First-principles data

Crystal	Symmetry	Functional	Result	measured
LaTaNbPt2	I-4m2	DFT (r2SCAN)	ρ 12.40 g/cm3; mean nearest-neighbour distance 2.796 angstrom; cell length a 4.296 angstrom; avg. NN distance at the Pt site (5 neighbors) 2.667 angstrom	-
VTaRh6	P4/mmm	DFT (r2SCAN)	ρ 12.64 g/cm3; mean nearest-neighbour distance 2.675 angstrom; cell length a 5.409 angstrom; cell parameter along the c axis 3.814 angstrom; avg. NN distance at the Ta site (12 neighbors) 2.719 angstrom	-
HfZr2WN4	Pmm2	DFT (r2SCAN)	ρ 10.99 g/cm3; mean nearest-neighbour distance 2.228 angstrom; cell length a 3.064 angstrom; length of lattice vector b 5.572 angstrom; cell parameter along the c axis 5.316 angstrom; avg. NN distance at the Zr site (6 neighbors) 2.253 angstrom	-
La2RuTe	R-3m	DFT-PBEsol	ρ 7.308 g/cm3; mean nearest-neighbour distance 2.981 angstrom; cell length a 4.252 angstrom; cell parameter along the c axis 22.05 angstrom; avg. NN distance at the Ru site (6 neighbors) 2.885 angstrom	-
CaRhZn	Imma	DFT (r2SCAN)	ρ 6.438 g/cm3; mean nearest-neighbour distance 2.756 angstrom; cell length a 5.264 angstrom; length of lattice vector b 5.672 angstrom; cell parameter along the c axis 7.200 angstrom; avg. NN distance at the Rh site (6 neighbors) 2.707 angstrom	-
Th2SiGeSe2	Immm	DFT (r2SCAN)	ρ 8.346 g/cm3; mean nearest-neighbour distance 2.968 angstrom; average bond length from Si to its 8 closest atoms 2.961 angstrom; average bond length from Ge to its 8 closest atoms 2.965 angstrom	-
Ga4AlNAs4	R3m	DFT (r2SCAN)	ρ 5.054 g/cm3; mean nearest-neighbour distance 2.287 angstrom; cell length a 3.873 angstrom; cell parameter along the c axis 47.00 angstrom; avg. NN distance at the N site (4 neighbors) 2.187 angstrom	-
TiNi2Al	P4/mmm	DFT (r2SCAN)	ρ 6.292 g/cm3; mean nearest-neighbour distance 2.543 angstrom; cell length a 2.965 angstrom; cell parameter along the c axis 5.772 angstrom; avg. NN distance at the Ti site (14 neighbors) 2.711 angstrom	TiNi2Al (DO3, Fm-3m): density 6.38 g/cm³
Mg3Ir2RhAl3	P-62m	DFT (r2SCAN)	ρ 7.670 g/cm3; mean nearest-neighbour distance 2.634 angstrom; cell length a 7.255 angstrom; cell parameter along the c axis 3.045 angstrom; avg. NN distance at the Al site (12 neighbors) 2.820 angstrom	-
ordered Hf0.125Ti0.125Zr0.75	Cmmm	DFT-PBEsol	ρ 7.553 g/cm3; mean nearest-neighbour distance 2.946 angstrom; cell length a 6.994 angstrom; length of lattice vector b 9.990 angstrom; cell parameter along the c axis 4.869 angstrom; average Zr-site bond length (first coordination sphere) 3.130 angstrom	-
In5N3Sb2	R-3m	DFT-PBEsol	ρ 7.846 g/cm3; mean nearest-neighbour distance 2.607 angstrom; cell length a 3.325 angstrom; cell parameter along the c axis 57.01 angstrom; avg. NN distance at the Sb site (6 neighbors) 3.258 angstrom	-
In2Ga3P3Te3	Pmm2	DFT (r2SCAN)	ρ 5.128 g/cm3; mean nearest-neighbour distance 2.494 angstrom; cell length a 4.062 angstrom; length of lattice vector b 12.75 angstrom; cell parameter along the c axis 5.719 angstrom; average Te-site bond length (first coordination sphere) 2.745 angstrom	-